Computed values

HfAuZn (space group P63/mmc), 197Au Mössbauer spectrum / DFT (r2SCAN) / quadrupole splitting (QS) at the Au site -1.16 mm/s / main component V_zz of the EFG tensor at Au -10.9 ×10²¹ V/m² / EFG asymmetry (Au) 0.01
LaFeSi2 (space group Cmcm) / r²SCAN+SOC / Fe orbital moment for magnetization along [1 0.05 0.60] 0.071 Bohr magnetons / Fe orbital moment for magnetization along [−0.60 1 −0.51] 0.062 Bohr magnetons
RbMgVCl6 (space group C2) / r²SCAN+SOC / MAE density 0.0014 MJ/m³ / magnetic anisotropy energy (MAE) 0.0022 meV per magnetic atom
In0.375Al0.625N/AlN on GaN(0001) / HSE06+SOC (remark: this method failed a lab check: barrier for holes) / valence band offset ΔE_v (positive if lower in AlN) 0.385 eV